At the RPBE on rescaled r2SCAN geometries level, C trapped at a vacancy of Al in RuAl in Pm-3m (C next to 4 Ru and 1 Al, including the vacancy's formation, C taken from CH4 with release of H2, removed Al referred to the pure element) (remark: not checked against measurements) shows a solution energy E_sol excluding zero-point energy of 5.10 eV and an impurity solution energy after r2SCAN zero-point correction of 4.55 eV.